DFT results

ferroelectric Pca2_1 Hf0.5Zr0.5O2(001) film sandwiched between W(110) electrodes under short-circuit conditions, 8 cation planes thick, ordered alloy, bcc W strained to fit the film, abrupt single-domain model, polarization counted from cubic fluorite, with Nb in place of all the outermost cations and 1/2 O added for each outermost cation at its top interface, polarized toward the top interface by LDA on r2SCAN+rVV10 geometries (remark: not checked against measurements) → internal electric field along the film normal (positive along the polarization) -0.1 MV/cm
a shorted capacitor of polar (Pca21) Hf0.5Zr0.5O2 (111) between Ru(0001) electrodes, 10 cation planes thick, ordered alloy, hcp Ru strained to fit the film, abrupt single-domain model, polarization counted from cubic fluorite by r2SCAN+rVV10 (remark: not checked against measurements) → internal electric field along the film normal (positive along the polarization) 0.9 MV/cm
tetragonal-phase (P4mm) PbTiO3(001) with SrO-terminated SrRuO3(001) top and bottom contacts shorted together, monodomain ferroelectric of 17 cation planes with TiO2 terminations, cubic-perovskite-type SrRuO3 epitaxially strained to it, atomically sharp interfaces by r2SCAN+rVV10 (remark: not checked against measurements; sensitive to spin; carriers spilled into the film in r2SCAN+rVV10, so barriers and fields reflect a pinned band edge, not the interface) → internal electric field along the film normal (positive along the polarization) -4.6 MV/cm
wurtzite Al0.67Sc0.33N(0001) film sandwiched between two Pt(111) electrodes under short-circuit boundary conditions, 8 cation planes thick, ordered alloy with zigzag chains of the rarer cation, at +2% biaxial strain, fcc Pt strained to fit the film, abrupt single-domain model by RPBE on r2SCAN+rVV10 geometries (remark: not checked against measurements) → internal electric field along the film normal (positive along the polarization) 0.6 MV/cm
ferroelectric Pca2_1 Hf0.5Zr0.5O2(001) film sandwiched between Mo(110) electrodes under short-circuit conditions, thickness 8 cation layers, ordered alloy, bcc-Mo strained to the film's in-plane lattice, single domain, abrupt interfaces, cubic fluorite as the polarization reference, top interface enriched by 1/2 O per outermost cation, polarization pointing down by RPBE on r2SCAN+rVV10 geometries (remark: not checked against measurements) → internal electric field along the film normal (positive along the polarization) -0.1 MV/cm